Calculated properties

[DLPNO-CCSD(T)/CBS//B3LYP-D4 plus ωB97M-V/SMD solvation] Si–N bond cleavage by aqueous NH2O⁻ in the silicon nitride cluster model SiF3-NHSiH3, 3 further explicit waters, etchant at 1 mol/L, associative path (remark: this method missed its lab check): free energy of the pre-reaction complex with respect to the isolated reactants at 25 °C = -1.3 kJ mol⁻¹, ΔG at 25 °C from the separated reactants to the first transition state (Si–N bond formation with hydrogen transfer) = 18.8 kJ mol⁻¹, ΔG(INT1, adduct) at 25 °C relative to separated reactants = -43.4 kJ mol⁻¹, Gibbs energy of the second transition state relative to the separated reactants (Si-O forms and Si-N breaks, 25 °C) = -13.2 kJ/mol, relative Gibbs energy of the adduct INT2 (25 °C, separated reactants as zero) = -66.3 kJ mol⁻¹, Gibbs energy of the third activated complex (Si-O bond forming) minus the summed Gibbs energies of the individual reactants at 25 °C = -22.1 kJ mol⁻¹
[r2SCAN-D4/SMD//B3LYP-D4] HF-assisted hydrolysis of the Si–Cl bond in Si(OH)3-Cl in aqueous solution, 3 further explicit waters, etchant at 1 mol/L, direct path with no adduct (remark: this method missed its lab check): free energy of the pre-reaction complex with respect to the isolated reactants at 25 °C = 13.4 kJ mol⁻¹, Gibbs free energy of the transition state (Si–O formation, Si–Cl cleavage, 2 H transfers) relative to the separated reactants at 25 °C = 47.8 kJ mol⁻¹, relative free energy of the product complex (PC) at 25 °C, with the sum of the isolated reactants set to zero = -23.8 kJ mol⁻¹
[ωB97M-V/C-PCM//B3LYP-D4] the aqueous cleavage of the Si-Si bond of SiH(OH)-Si on an edge of a ten-atom cage cut from silicon and capped with H, as on a (100) face (a cluster model of silicon) by HF2⁻, 3 further explicit waters, etchant at 1 mol/L, associative path (remark: this method missed its lab check): free energy of the pre-reaction complex with respect to the isolated reactants at 25 °C = 22.0 kJ mol⁻¹, ΔG‡(TS1) relative to separated reactants (Si–F formation + 2 H transfers, 25 °C) = 53.3 kJ mol⁻¹, ΔG(INT1, adduct) at 25 °C relative to separated reactants = 38.1 kJ mol⁻¹, ΔG(IM2) relative to isolated reactants (bond cleaved, new group on central atom, T = 25 °C) = 36.2 kJ mol⁻¹, Gibbs free energy change at 25 °C from the isolated reactants to the third transition state (transfer of hydrogen) = 46.6 kJ mol⁻¹, relative free energy of the product complex (PC) at 25 °C, with the sum of the isolated reactants set to zero = -84.5 kJ mol⁻¹
[LC-ωPBE-D3(BJ)/SMD//B3LYP-D4] HF-facilitated reaction of water with Si(SiH3)(OH)2-SiH3 (a silicon cluster model) that breaks the Si–Si bond in aqueous solution, 3 further explicit waters, etchant at 1 mol/L, direct path with no adduct (remark: this method missed its lab check): free energy of the pre-reaction complex with respect to the isolated reactants at 25 °C = 25.0 kJ mol⁻¹, first-step activation free energy measured from the separated reactants (Si–O formation with Si–Si scission and H transfer, 25 °C) = 113.3 kJ mol⁻¹, Gibbs free energy of the intermediate (bond cleaved, new group on the central atom) relative to the separated reactants at 25 °C = 110.6 kJ mol⁻¹, relative Gibbs energy of TS2 (2 H transfers, 25 °C, separated reactants = 0) = 108.5 kJ mol⁻¹, relative free energy of the product complex (PC) at 25 °C, with the sum of the isolated reactants set to zero = -78.0 kJ mol⁻¹